First-principles data

Q: What does rev-vdW-DF2//r2SCAN+rVV10 give for SiHMe3 adsorbed on amorphous InGaZnO4 with 6.9 OH per nm² (molecularly adsorbed at 0.86 per nm²) (remark: not checked against measurements; one small patch, and a learned potential made the glass; the surface is metastable, as it has a lower form)?
A: The energy of adsorption, negative when adsorption is favorable is -0.54 eV.

Q: What does RPBE at r2SCAN's lattice give for phosphorus incorporated on the silicon sublattice complexed with a vacancy on the silicon sublattice in alpha-quartz silicon dioxide (charge -3, C1 symmetry, local vibrational mode: the highest of 2 found about its light atoms, mainly a stretch of O-P) (remark: its lab check passed, but had no case like this; further local modes may be missing)?
A: The harmonic vibrational wavenumber is 1303 1/cm.

Task: estimate the transition-state theory on optB88-vdW//r2SCAN+rVV10 result for the reaction SiPh(OMe)3 → SiPh(OMe)2* + OMe* (SiPh(OMe)3 = trimethoxy(phenyl)silane) on OH-terminated amorphous HfO2 (6.7 OH nm⁻²) (at a gas pressure of 10 Pa, in a 1.19 nm² simulation cell) (remark: r2SCAN+rVV10 missed its lab check on sticking probabilities; a lower path may exist; a proton moves first, over the path's highest saddle; includes a surface proton's move; one patch of a glass that a learned potential made; other bonds change too).
Answer: log10 of the surface reaction rate constant relative to the adsorbed state, k in s⁻¹, T = 250 °C 12.7

Task: estimate the RPBE//rev-vdW-DF2 result for Ru(0001) with adsorbed BF (remark: the same calculation in rev-vdW-DF2 missed its lab check).
Answer: E_f [BH3(g)/HF(g)/H2(g) reference] -2.45 eV